Simulation summary

zinc-blende InP, indium-on-phosphorus antisite, net charge 0, S = 1 spin state, roughly trigonal (C_3v) / r2SCAN on HSE06 geometries / net spin on all the In atoms 1.22 electrons / net spin on all the P atoms 0.78 electrons
cubic In₂O₃, complex formed by zinc incorporated on the indium sublattice and titanium incorporated on the indium sublattice, q = +1, S = 1/2, 6-fold and 6-fold coordinated In sites with mean O–In distances of 2.19 and 2.19 Å, approximate C1 symmetry / r2SCAN on HSE06 geometries (remark: a lower, rearranged state exists) / net spin on all the In atoms -0.03 electrons / net spin on all the O atoms 1.02 electrons / net spin on all the Ti atoms 0.00 electrons / net spin on all the Zn atoms 0.01 electrons